We ran DD-RSH-CAM on Ga on Zn's site in zinc-blende ZnSe (F-43m) and found that its shortest Ga–Se bond length, q = -1 is 2.59 angstrom and its off-center displacement of Ga (charge state -1) is 1.59 angstrom.